Relaxed structures from a DFT study of Si on Ga's site near the interface of Si3N4 on the polar faces of Al0.25Ga0.75N

They can include metastable forms and reference structures, such as a clean host or a free molecule. Learned potentials proposed many of the starting structures, and made any amorphous part.

A periodic cell (Al20Ga54H21N146Si51, net moment 1 μB), relaxed in r2SCAN:
292
Lattice="11.4786 0 0 -0.4415 11.4701 0 -0.3003 -0.2072 23.7841" pbc="T T T"
H 7.267 10.318 0.016
N 10.201 1.198 0.468
N 0.047 6.633 0.534
N 9.174 4.41 0.676
N 6.983 1.985 0.783
N 3.828 2.715 0.829
N 0.746 3.521 0.832
N 6.086 5.027 0.771
N 2.122 8.898 0.842
N 10.561 9.683 0.815
N 4.299 11.081 0.774
N 3.102 5.809 0.949
N 8.299 7.374 0.912
N 5.239 8.041 0.913
N 1.635 0.42 0.966
N 7.465 10.424 1.001
Ga 8.739 2.496 1.237
Ga 10.139 7.856 1.32
Al 9.248 10.972 1.304
Ga 6.534 0.28 1.419
Ga 3.362 0.898 1.439
Al 0.398 1.683 1.353
Ga 5.682 3.19 1.397
Ga 2.572 4.097 1.43
Ga 10.95 4.875 1.399
Ga 7.837 5.574 1.44
Ga 1.789 7.048 1.374
Al 0.835 10.186 1.411
Al 4.763 6.269 1.452
Ga 6.985 8.635 1.539
Ga 3.899 9.333 1.491
N 9.227 10.941 3.226
N 0.359 1.765 3.282
N 8.781 2.517 3.252
N 10.972 4.839 3.323
N 10.102 7.841 3.285
N 0.862 10.068 3.323
N 6.523 0.207 3.368
N 3.49 0.967 3.398
N 5.647 3.322 3.368
N 2.572 4.054 3.38
N 7.823 5.547 3.366
N 4.811 6.323 3.388
N 1.744 7.101 3.391
N 6.94 8.613 3.45
N 3.894 9.323 3.42
Ga 1.679 0.439 3.907
Ga 10.09 1.247 3.935
Ga 6.993 2.013 3.926
Ga 9.202 4.283 3.948
Al 3.035 5.804 3.909
Ga 10.541 9.649 3.924
Ga 3.886 2.768 3.977
Ga 0.817 3.524 3.955
Al 6.091 5.056 3.971
Ga -0.04 6.611 3.986
Ga 8.331 7.345 3.97
Al 5.21 8.079 4.01
Al 2.139 8.851 3.994
Ga 7.455 10.437 3.964
Ga 4.344 11.146 4.029
N 1.693 0.452 5.885
N 10.109 1.248 5.894
N 6.958 1.967 5.904
N 9.284 4.293 5.902
N 6.114 5.043 5.857
N 2.961 5.683 5.906
N -0.03 6.557 5.939
N 8.332 7.36 5.908
N 5.169 8.114 5.893
N 2.171 8.822 5.897
N 10.535 9.652 5.878
N 7.416 10.461 5.92
N 3.782 2.86 5.971
N 0.931 3.589 5.975
N 4.355 11.147 5.986
Al 6.541 0.216 6.534
Ga 8.754 2.502 6.512
Ga 5.661 3.278 6.538
Si 2.572 4.045 6.527
Al 11.004 4.812 6.527
Ga 7.893 5.557 6.497
Ga 4.788 6.304 6.525
Al 1.707 7.076 6.495
Ga 10.107 7.876 6.529
Ga 6.974 8.642 6.502
Al 3.886 9.368 6.526
Ga 0.829 10.131 6.548
Ga 9.213 10.922 6.541
Ga 3.432 0.967 6.566
Ga 0.399 1.725 6.566
N 2.611 4.011 8.319
N 6.532 0.217 8.435
N 10.995 4.791 8.414
N 7.827 5.552 8.431
N 1.726 7.093 8.376
N 6.942 8.626 8.446
N 3.92 9.331 8.412
N 3.417 1.006 8.519
N 0.42 1.7 8.527
N 8.753 2.503 8.454
N 5.624 3.29 8.486
N 4.828 6.315 8.474
N 10.105 7.91 8.47
N 0.848 10.189 8.519
N 9.211 10.916 8.492
Ga 9.198 4.31 9.029
Ga -0.044 6.608 9.029
Ga 8.314 7.362 9.015
Al 5.223 8.097 9.031
Ga 10.081 1.234 9.111
Ga 6.979 1.996 9.093
Al 3.9 2.755 9.076
Ga 0.831 3.515 9.111
Al 6.113 5.035 9.054
Ga 3.024 5.826 9.07
Ga 2.153 8.859 9.116
Ga 7.427 10.409 9.085
Ga 4.31 11.135 9.067
Al 1.716 0.447 9.171
Ga 10.558 9.692 9.192
N 6.128 5.003 10.942
N -0.017 6.642 10.947
N 8.342 7.38 10.922
N 5.208 8.088 10.915
N 3.889 2.777 10.97
N 9.195 4.312 10.95
N 2.962 5.829 11.01
N 7.428 10.413 11.047
N 4.258 11.053 11.005
N 1.684 0.451 11.088
N 10.068 1.298 11.054
N 7.034 1.984 11.061
N 0.83 3.5 11.1
N 2.182 8.801 11.08
N 10.56 9.755 11.21
Ga 10.968 4.867 11.521
Ga 4.782 6.273 11.55
Ga 6.462 0.169 11.591
Al 0.354 1.709 11.641
Al 8.783 2.579 11.58
Ga 5.662 3.232 11.621
Ga 7.861 5.621 11.584
Ga 10.097 7.903 11.601
Ga 6.984 8.598 11.563
Al 3.927 9.27 11.61
Ga 3.469 0.974 11.701
Al 1.67 7.067 11.671
Ga 2.602 4.057 11.782
Ga 9.132 11.024 11.761
Ga 0.941 10.113 11.872
H 0.246 1.548 13.221
H 3.703 1.146 13.273
N 6.09 0.017 13.422
N 8.937 2.945 13.385
N 10.794 5.197 13.447
N 4.998 6.114 13.447
N 6.979 8.281 13.448
N 8.072 5.77 13.499
N 1.397 7.147 13.543
N 9.992 7.813 13.494
N 4.058 8.696 13.556
N 5.571 3.145 13.717
N 2.95 4.276 13.651
N 9.017 0.002 13.81
N 1.576 9.829 13.815
H 6.546 3.396 13.924
H -0.017 4.53 13.871
Si 9.146 4.565 13.934
Si 8.395 7.415 14.006
Si 5.488 7.621 14.041
H 4.259 9.629 13.954
Si -0.212 6.838 14.113
Si 4.554 4.659 14.207
H 0.444 2.655 14.29
Si 2.383 8.341 14.315
H 9.317 10.974 14.358
Si 5.607 1.35 14.452
Si 6.953 11.188 14.486
Si 8.836 1.724 14.568
N 0.551 3.391 15.002
N 7.257 1.391 15.15
Si 2.172 3.9 15.117
Si 0.896 10.604 15.107
N 1.524 0.807 15.37
N 10.67 10.648 15.527
N 9.203 4.321 15.602
N 3.371 2.74 15.702
N 8.464 7.859 15.712
N 4.656 0.467 15.768
N 10.095 1.839 15.766
N 5.687 7.655 15.752
N 6.584 10.178 15.786
N 4.709 4.839 15.938
N -0.383 6.791 15.865
Si 10.617 3.459 16.027
N 2.806 8.044 16.005
Si -0.101 0.808 16.131
Si 3.021 1.18 16.139
H 9.042 5.114 16.208
N 1.951 5.255 16.242
Si 7.034 8.59 16.294
Si 9.806 7.585 16.747
Si 4.37 7.929 16.747
N 1.283 10.024 16.748
Si 4.54 3.347 16.834
Si 5.265 10.866 16.778
H 6.427 2.07 16.925
Si 3.443 5.397 17.05
Si 0.5 5.752 17.003
Si -0.368 10.199 17.148
N 4.242 9.577 17.383
N 11.075 4.211 17.467
Si 2.507 9.165 17.45
N 5.699 2.371 17.579
H 6.812 6.045 17.69
N 2.592 1.355 17.786
N 10.299 8.916 17.79
N -0.146 0.317 17.855
N 9.399 6.434 17.939
N 6.852 0.123 18.03
N 3.494 4.006 18.049
N 4.056 6.702 17.95
N 7.081 8.768 18.007
H 2.032 0.619 18.19
N 0.607 6.747 18.438
H 8.747 2.141 18.489
Si 7.929 5.993 18.647
Si 7.37 10.361 18.734
Si 2.671 2.736 18.789
Si 10.062 3.887 18.906
Si 5.916 1.28 19.009
N 9.641 2.207 18.971
N 8.355 4.429 19.196
Si 10.569 6.512 19.224
N 2.107 8.849 19.186
Si 10.36 0.686 19.27
N 8.977 10.672 19.356
Si 10.11 9.297 19.494
Si 6.501 8.126 19.572
Si 4.274 6.279 19.674
N 4.979 -0.061 19.808
N 1.296 3.029 19.817
Si 1.607 7.268 19.79
N 10.93 4.978 19.931
N 3.809 2.306 19.978
N 5.424 4.906 20.017
N 2.566 5.86 20.126
N 7.499 6.863 20.1
N 4.893 7.925 20.124
N 6.399 2.48 20.231
N 9.901 7.772 20.169
N 6.639 9.755 20.173
Si 7.11 4.048 20.294
N 2.142 0.32 20.359
N -0.028 9.89 20.448
Si 1.717 10.064 20.431
Si 1.126 4.654 20.467
Si 3.773 0.744 20.647
Si 4.893 3.373 20.61
Si 4.781 9.738 20.656
Si 1.125 1.597 20.901
N 10.987 0.938 20.984
H -0.388 10.705 20.962
Si 8.697 7.375 21.322
N 0.708 7.369 21.409
H 0.166 8.232 21.369
N 3.136 9.877 21.527
Si 7.261 10.096 21.771
N 8.367 0.284 22.009
N 7.345 4.325 22.034
N 0.776 4.828 22.181
N 9.549 6.031 22.214
N 8.208 8.749 22.174
H 7.562 0.835 22.33
N 4.07 0.942 22.327
N 4.505 3.649 22.267
N 5.529 10.148 22.261
Si 9.812 1.252 22.369
N 1.664 2.293 22.391
N 10.105 3.036 22.372
H 5.467 6.142 22.396
Si -0.159 6.244 22.497
Si 8.957 4.407 22.685
Si 5.762 4.752 22.798
Si 4.046 10.827 22.808
Si 3.42 2.412 22.891
Si 0.364 3.347 22.89
H 1.895 8.664 23.604
H 10.213 9.455 23.573
H 7.939 7.327 23.685
H 4.967 7.885 23.676

A periodic cell (Al20Ga54H21N146Si51, charge +1), relaxed in r2SCAN:
292
Lattice="11.4786 0 0 -0.4415 11.4701 0 -0.3003 -0.2072 23.7841" pbc="T T T"
H 7.273 10.322 0.019
N 10.197 1.206 0.481
N 0.043 6.632 0.547
N 9.177 4.411 0.685
N 6.988 1.988 0.797
N 3.832 2.718 0.832
N 0.748 3.525 0.838
N 6.087 5.031 0.773
N 2.124 8.9 0.844
N 10.562 9.685 0.817
N 4.301 11.085 0.778
N 8.301 7.375 0.917
N 5.241 8.045 0.915
N 1.635 0.424 0.976
N 3.101 5.812 0.959
N 7.467 10.427 1.005
Ga 8.744 2.501 1.234
Ga 10.138 7.86 1.319
Al 9.249 10.974 1.306
Ga 6.534 0.28 1.416
Ga 3.364 0.902 1.436
Al 0.4 1.688 1.356
Ga 5.683 3.195 1.394
Ga 2.575 4.098 1.428
Ga 10.953 4.876 1.398
Ga 7.836 5.575 1.438
Al 4.765 6.272 1.45
Ga 1.789 7.052 1.374
Al 0.837 10.188 1.411
Ga 6.987 8.637 1.537
Ga 3.901 9.336 1.49
N 9.229 10.943 3.23
N 0.359 1.77 3.288
N 8.787 2.518 3.253
N 10.974 4.842 3.323
N 10.103 7.843 3.285
N 0.862 10.072 3.325
N 6.525 0.208 3.368
N 3.492 0.969 3.398
N 5.649 3.324 3.369
N 2.575 4.055 3.38
N 7.827 5.547 3.367
N 4.815 6.326 3.388
N 1.743 7.104 3.392
N 6.945 8.614 3.45
N 3.895 9.326 3.42
Ga 1.682 0.442 3.903
Ga 10.093 1.247 3.937
Ga 6.993 2.015 3.918
Ga 9.204 4.285 3.943
Al 3.038 5.807 3.903
Ga 10.544 9.651 3.922
Ga 3.889 2.77 3.974
Ga 0.822 3.528 3.952
Al 6.092 5.059 3.969
Ga -0.038 6.615 3.986
Ga 8.332 7.346 3.967
Al 5.212 8.082 4.008
Al 2.14 8.854 3.993
Ga 7.455 10.437 3.961
Ga 4.345 11.149 4.026
N 1.692 0.455 5.883
N 10.109 1.25 5.893
N 6.962 1.971 5.897
N 9.284 4.294 5.896
N 6.116 5.046 5.854
N 2.962 5.686 5.902
N -0.032 6.561 5.937
N 8.335 7.362 5.905
N 5.172 8.117 5.891
N 2.17 8.826 5.895
N 10.534 9.655 5.875
N 7.418 10.463 5.916
N 3.784 2.862 5.967
N 0.93 3.591 5.969
N 4.355 11.152 5.982
Al 6.542 0.22 6.53
Ga 8.754 2.505 6.512
Ga 5.663 3.281 6.534
Si 2.574 4.048 6.523
Al 11.004 4.815 6.525
Ga 7.893 5.559 6.493
Ga 4.789 6.307 6.523
Al 1.708 7.079 6.494
Ga 10.108 7.881 6.53
Ga 6.975 8.644 6.5
Al 3.887 9.371 6.524
Ga 0.829 10.133 6.546
Ga 9.213 10.923 6.54
Ga 3.432 0.969 6.563
Ga 0.4 1.729 6.563
N 2.61 4.013 8.313
N 6.535 0.219 8.429
N 8.754 2.505 8.448
N 10.996 4.793 8.409
N 7.831 5.554 8.424
N 1.726 7.095 8.373
N 6.944 8.628 8.44
N 3.921 9.333 8.407
N 3.418 1.008 8.512
N 0.419 1.703 8.519
N 5.627 3.29 8.479
N 4.829 6.315 8.469
N 10.107 7.914 8.467
N 0.846 10.19 8.513
N 9.213 10.918 8.487
Ga 9.199 4.313 9.029
Ga -0.043 6.609 9.03
Ga 8.315 7.363 9.014
Al 5.223 8.098 9.029
Ga 10.081 1.236 9.11
Ga 6.979 1.998 9.092
Al 3.901 2.757 9.073
Ga 0.831 3.518 9.11
Al 6.114 5.035 9.052
Ga 3.025 5.828 9.069
Ga 2.155 8.861 9.115
Ga 7.427 10.411 9.084
Ga 4.311 11.136 9.065
Al 1.716 0.448 9.167
Ga 10.557 9.696 9.193
N 9.196 4.314 10.946
N 6.129 5.003 10.937
N -0.017 6.644 10.943
N 8.342 7.383 10.918
N 5.208 8.089 10.91
N 10.068 1.299 11.048
N 3.89 2.779 10.964
N 2.963 5.83 11.006
N 7.428 10.415 11.041
N 4.259 11.055 10.998
N 1.681 0.451 11.079
N 7.034 1.986 11.056
N 0.829 3.501 11.093
N 2.18 8.805 11.074
N 10.557 9.757 11.205
Ga 10.968 4.869 11.523
Ga 6.462 0.171 11.591
Al 0.354 1.71 11.639
Al 8.784 2.582 11.579
Ga 5.661 3.232 11.623
Ga 7.861 5.623 11.585
Ga 4.783 6.274 11.551
Ga 10.096 7.903 11.604
Ga 6.982 8.598 11.563
Al 3.928 9.272 11.61
Ga 3.467 0.974 11.697
Al 1.67 7.069 11.671
Ga 2.604 4.058 11.783
Ga 9.128 11.028 11.763
Ga 0.942 10.115 11.874
H 0.245 1.539 13.217
H 3.682 1.138 13.265
N 6.092 0.019 13.42
N 8.941 2.947 13.381
N 10.796 5.198 13.445
N 5 6.115 13.445
N 6.979 8.283 13.445
N 8.074 5.771 13.495
N 1.397 7.15 13.539
N 9.993 7.816 13.493
N 2.95 4.277 13.649
N 4.057 8.699 13.551
N 5.573 3.144 13.713
N 9.024 -0.003 13.797
N 1.57 9.832 13.809
H 6.548 3.398 13.921
H -0.016 4.531 13.873
Si 9.148 4.566 13.934
Si 8.395 7.417 14.007
Si 5.487 7.623 14.041
H 4.259 9.632 13.951
Si -0.211 6.84 14.114
Si 4.554 4.66 14.208
H 0.445 2.654 14.295
Si 2.382 8.344 14.314
H 9.322 10.972 14.353
Si 5.617 1.351 14.457
Si 6.958 11.184 14.482
Si 8.843 1.725 14.565
N 0.551 3.395 15.001
N 7.266 1.388 15.145
Si 2.173 3.902 15.118
Si 0.894 10.606 15.106
N 1.525 0.809 15.371
N 10.668 10.651 15.528
N 9.204 4.323 15.6
N 3.373 2.743 15.701
N 8.463 7.858 15.712
N 4.661 0.471 15.766
N 10.098 1.84 15.765
N 5.687 7.658 15.751
N 6.588 10.179 15.785
N 4.709 4.84 15.938
N -0.383 6.793 15.865
Si 10.618 3.461 16.029
N 2.806 8.048 16.001
Si -0.1 0.81 16.135
Si 3.023 1.182 16.139
H 9.038 5.114 16.209
N 1.951 5.258 16.242
Si 7.035 8.59 16.296
Si 9.805 7.585 16.748
Si 4.369 7.932 16.746
N 1.282 10.023 16.745
Si 4.541 3.349 16.837
Si 5.268 10.867 16.777
H 6.432 2.075 16.931
Si 0.501 5.754 17.004
Si 3.443 5.398 17.051
Si -0.37 10.199 17.148
N 4.242 9.58 17.382
N 11.075 4.211 17.47
Si 2.506 9.168 17.45
N 5.7 2.373 17.583
H 6.809 6.046 17.695
N 2.595 1.356 17.788
N 10.297 8.917 17.792
N -0.146 0.317 17.859
N 9.398 6.434 17.941
N 6.853 0.123 18.031
N 4.054 6.705 17.951
N 7.081 8.769 18.008
N 3.494 4.008 18.052
H 2.033 0.621 18.19
N 0.607 6.749 18.442
H 8.748 2.141 18.498
Si 7.928 5.993 18.65
Si 7.371 10.362 18.736
Si 2.67 2.737 18.791
Si 10.063 3.888 18.91
Si 5.919 1.281 19.011
N 9.642 2.207 18.98
N 8.356 4.431 19.201
Si 10.568 6.513 19.224
N 2.107 8.852 19.189
Si 10.36 0.685 19.273
N 8.978 10.672 19.362
Si 10.111 9.297 19.496
Si 6.501 8.127 19.573
Si 4.273 6.282 19.675
N 4.98 -0.059 19.814
N 1.296 3.03 19.824
Si 1.606 7.271 19.793
N 10.93 4.98 19.936
N 3.806 2.31 19.985
N 5.425 4.909 20.025
N 2.564 5.862 20.131
N 7.499 6.865 20.104
N 4.892 7.927 20.126
N 6.398 2.481 20.236
N 9.902 7.772 20.173
N 6.64 9.756 20.176
Si 7.11 4.049 20.296
N 2.141 0.321 20.365
Si 1.717 10.066 20.434
Si 1.126 4.657 20.468
N -0.028 9.89 20.453
Si 3.773 0.746 20.649
Si 4.893 3.376 20.612
Si 4.782 9.738 20.658
Si 1.126 1.598 20.906
N 10.986 0.939 20.998
H -0.389 10.703 20.97
Si 8.696 7.378 21.323
N 0.708 7.373 21.421
H 0.165 8.237 21.377
N 3.137 9.878 21.533
Si 7.261 10.094 21.773
N 8.367 0.285 22.017
N 7.347 4.326 22.041
N 0.777 4.831 22.187
N 9.549 6.034 22.224
N 8.209 8.749 22.184
H 7.558 0.837 22.326
N 4.07 0.944 22.332
N 4.507 3.652 22.273
N 5.531 10.148 22.267
Si 9.806 1.26 22.364
N 1.663 2.294 22.4
N 10.105 3.039 22.381
H 5.47 6.15 22.404
Si -0.16 6.245 22.498
Si 8.958 4.411 22.688
Si 5.763 4.756 22.796
Si 4.048 10.829 22.806
Si 3.422 2.414 22.891
Si 0.366 3.351 22.893
H 1.897 8.667 23.606
H 10.209 9.456 23.576
H 7.943 7.33 23.689
H 4.97 7.891 23.678

A periodic cell (Al20Ga54H21N146Si51, charge +1), relaxed in HSE06:
292
Lattice="11.4786 0 0 -0.4415 11.4701 0 -0.3003 -0.2072 23.7841" pbc="T T T"
H 7.298 10.317 0.022
N 10.199 1.206 0.481
N 0.041 6.632 0.541
N 9.177 4.411 0.683
N 6.989 1.986 0.819
N 3.832 2.716 0.83
N 0.75 3.525 0.836
N 6.087 5.029 0.771
N 10.563 9.685 0.83
N 4.303 11.08 0.773
N 8.304 7.375 0.921
N 5.243 8.043 0.925
N 2.122 8.9 0.855
N 1.636 0.422 0.994
N 3.1 5.812 0.983
N 7.471 10.423 1.01
Ga 8.746 2.5 1.237
Ga 10.139 7.86 1.325
Al 9.251 10.974 1.316
Ga 6.537 0.275 1.417
Ga 3.369 0.9 1.436
Al 0.401 1.687 1.36
Ga 5.682 3.196 1.395
Ga 2.575 4.093 1.431
Ga 10.954 4.875 1.394
Ga 7.835 5.575 1.437
Ga 1.785 7.053 1.377
Al 0.837 10.189 1.427
Al 4.766 6.27 1.458
Ga 6.988 8.635 1.544
Ga 3.901 9.334 1.495
N 9.229 10.942 3.239
N 0.36 1.771 3.293
N 8.789 2.517 3.256
N 10.974 4.842 3.321
N 10.103 7.841 3.292
N 0.862 10.07 3.337
N 6.526 0.205 3.371
N 3.496 0.969 3.4
N 5.649 3.323 3.372
N 2.574 4.051 3.383
N 7.829 5.546 3.367
N 4.818 6.325 3.394
N 1.74 7.103 3.395
N 3.897 9.326 3.425
N 6.946 8.613 3.456
Ga 1.685 0.444 3.902
Ga 10.095 1.247 3.94
Ga 6.995 2.013 3.916
Ga 9.205 4.285 3.945
Al 3.038 5.806 3.898
Ga 10.544 9.647 3.928
Ga 3.889 2.77 3.978
Ga 0.821 3.53 3.953
Al 6.094 5.057 3.972
Ga -0.038 6.612 3.99
Ga 8.331 7.343 3.972
Al 5.212 8.081 4.012
Al 2.142 8.851 3.998
Ga 7.453 10.436 3.965
Ga 4.346 11.147 4.031
N 1.693 0.454 5.883
N 10.11 1.248 5.896
N 6.963 1.969 5.897
N 9.285 4.293 5.898
N 6.117 5.043 5.857
N 2.963 5.682 5.903
N -0.033 6.559 5.94
N 8.335 7.36 5.91
N 5.173 8.113 5.895
N 2.17 8.823 5.9
N 10.534 9.653 5.88
N 7.419 10.46 5.92
N 3.784 2.86 5.969
N 0.931 3.589 5.97
N 4.355 11.15 5.985
Al 6.543 0.218 6.532
Ga 8.755 2.502 6.512
Ga 5.663 3.279 6.534
Si 2.574 4.046 6.522
Al 11.005 4.813 6.528
Ga 7.894 5.558 6.495
Ga 4.788 6.303 6.522
Al 1.709 7.074 6.495
Ga 10.108 7.878 6.534
Ga 6.973 8.642 6.503
Al 3.89 9.367 6.525
Ga 0.83 10.132 6.545
Ga 9.213 10.922 6.543
Ga 3.431 0.968 6.565
Ga 0.402 1.726 6.562
N 2.61 4.011 8.311
N 6.535 0.217 8.431
N 8.754 2.502 8.449
N 10.995 4.79 8.411
N 7.831 5.551 8.426
N 1.726 7.091 8.374
N 6.944 8.626 8.443
N 3.921 9.33 8.409
N 3.419 1.004 8.513
N 0.419 1.701 8.518
N 5.628 3.287 8.478
N 4.827 6.312 8.468
N 10.105 7.911 8.471
N 0.846 10.186 8.512
N 9.212 10.915 8.49
Ga 9.198 4.308 9.03
Ga -0.043 6.607 9.029
Ga 8.313 7.36 9.017
Al 5.223 8.094 9.029
Ga 10.081 1.234 9.108
Ga 6.98 1.996 9.092
Al 3.901 2.755 9.072
Ga 0.833 3.515 9.106
Al 6.114 5.033 9.053
Ga 3.025 5.826 9.069
Ga 2.155 8.858 9.111
Ga 7.426 10.409 9.086
Ga 4.313 11.133 9.064
Al 1.715 0.446 9.165
Ga 10.557 9.694 9.195
N 9.197 4.311 10.947
N 6.128 4.999 10.938
N -0.019 6.64 10.944
N 8.341 7.379 10.92
N 5.208 8.083 10.911
N 10.067 1.296 11.046
N 3.889 2.777 10.963
N 2.962 5.827 11.005
N 7.428 10.411 11.045
N 4.262 11.049 10.998
N 1.681 0.446 11.075
N 7.032 1.983 11.055
N 0.831 3.501 11.087
N 2.178 8.802 11.071
N 10.555 9.754 11.207
Ga 10.969 4.864 11.523
Ga 6.462 0.168 11.594
Al 0.356 1.71 11.63
Al 8.784 2.579 11.577
Ga 5.66 3.228 11.622
Ga 7.862 5.619 11.584
Ga 4.781 6.269 11.552
Ga 10.095 7.899 11.605
Ga 6.981 8.593 11.565
Al 3.925 9.265 11.604
Ga 3.467 0.969 11.689
Al 1.668 7.067 11.67
Ga 2.603 4.056 11.781
Ga 9.128 11.027 11.761
Ga 0.941 10.112 11.871
H 0.256 1.536 13.209
H 3.678 1.136 13.262
N 6.096 0.031 13.424
N 8.942 2.944 13.379
N 10.8 5.192 13.446
N 5.001 6.103 13.446
N 6.975 8.27 13.447
N 8.077 5.763 13.493
N 1.39 7.152 13.539
N 9.987 7.806 13.493
N 4.053 8.688 13.549
N 5.568 3.138 13.72
N 2.946 4.277 13.651
N 9.023 0.003 13.803
N 1.567 9.83 13.809
H 6.54 3.395 13.926
H -0.018 4.527 13.877
Si 9.154 4.562 13.928
H 4.258 9.619 13.946
Si 8.391 7.406 14.008
Si 5.483 7.612 14.04
Si -0.217 6.835 14.113
Si 4.547 4.651 14.212
H 0.454 2.651 14.308
Si 2.379 8.345 14.312
H 9.319 10.982 14.359
Si 5.62 1.358 14.463
Si 6.957 11.194 14.488
Si 8.846 1.728 14.567
N 0.556 3.393 15.008
Si 2.174 3.908 15.124
Si 0.898 10.605 15.108
N 7.269 1.391 15.151
N 1.529 0.807 15.376
N 10.673 10.655 15.527
N 9.207 4.316 15.594
N 3.372 2.748 15.701
N 5.684 7.657 15.749
N 8.459 7.853 15.712
N 4.663 0.482 15.767
N 10.106 1.84 15.762
N 6.586 10.182 15.785
N 4.698 4.84 15.942
N -0.39 6.787 15.863
Si 10.62 3.461 16.027
N 2.805 8.049 16.001
Si -0.093 0.81 16.135
Si 3.026 1.187 16.141
H 9.036 5.103 16.203
N 1.944 5.257 16.25
Si 7.031 8.591 16.289
Si 9.802 7.582 16.747
Si 4.369 7.935 16.743
N 1.28 10.022 16.743
Si 4.533 3.35 16.841
Si 5.268 10.871 16.776
H 6.417 2.065 16.932
Si 0.489 5.752 17.005
Si 3.436 5.401 17.054
Si -0.37 10.2 17.146
Si 2.506 9.165 17.443
N 4.238 9.582 17.372
N 11.067 4.217 17.469
N 5.687 2.367 17.582
H 6.808 6.054 17.7
N 2.591 1.365 17.786
N 10.295 8.916 17.785
N -0.145 0.316 17.857
N 9.4 6.432 17.942
N 4.05 6.709 17.949
N 6.84 0.126 18.031
N 7.076 8.773 18.004
N 3.495 4.013 18.059
H 2.029 0.63 18.186
N 0.602 6.75 18.438
H 8.74 2.15 18.536
Si 7.93 5.997 18.652
Si 7.365 10.365 18.73
Si 2.674 2.737 18.796
Si 10.063 3.895 18.908
Si 5.903 1.286 19.01
N 9.651 2.214 18.978
N 8.357 4.436 19.205
Si 10.567 6.517 19.226
N 2.108 8.85 19.182
Si 10.363 0.687 19.271
N 8.975 10.676 19.351
Si 10.106 9.301 19.485
Si 6.499 8.129 19.567
Si 4.27 6.285 19.67
N 4.981 -0.06 19.814
N 1.303 3.036 19.828
Si 1.601 7.27 19.784
N 10.933 4.984 19.935
N 3.814 2.3 19.982
N 5.422 4.913 20.035
N 2.561 5.866 20.126
N 7.497 6.867 20.102
N 4.892 7.931 20.119
N 6.397 2.49 20.228
N 9.896 7.778 20.17
N 6.639 9.757 20.171
Si 7.104 4.061 20.296
N 2.138 0.323 20.358
N -0.027 9.893 20.435
Si 1.717 10.067 20.42
Si 1.128 4.665 20.467
Si 4.894 3.373 20.613
Si 3.771 0.736 20.652
Si 4.783 9.743 20.651
Si 1.128 1.603 20.904
N 10.989 0.94 20.998
H -0.385 10.704 20.952
Si 8.69 7.379 21.319
H 0.148 8.225 21.35
N 0.695 7.367 21.402
N 3.139 9.891 21.519
Si 7.261 10.091 21.768
N 8.375 0.276 22.023
N 7.345 4.328 22.04
N 0.775 4.83 22.186
N 9.544 6.034 22.219
N 8.199 8.743 22.183
H 7.565 0.833 22.31
N 4.065 0.941 22.333
N 4.507 3.646 22.272
N 5.531 10.149 22.258
Si 9.811 1.256 22.369
N 1.663 2.295 22.399
N 10.105 3.036 22.387
H 5.459 6.145 22.404
Si -0.168 6.241 22.488
Si 8.957 4.41 22.688
Si 5.76 4.753 22.792
Si 4.05 10.828 22.8
Si 3.42 2.412 22.889
Si 0.364 3.349 22.891
H 1.887 8.677 23.618
H 10.215 9.462 23.591
H 7.95 7.336 23.695
H 4.972 7.882 23.689
